Crystal  Space group  Case  Theory  Atomic volume [Å³ per atom]
Ba2TiSnO6  P4/mmm  -  DFT (r2SCAN)  13.4
UCo4Sn  F-43m  +0.5% [111] uniaxial strain  DFT (r2SCAN)  13.6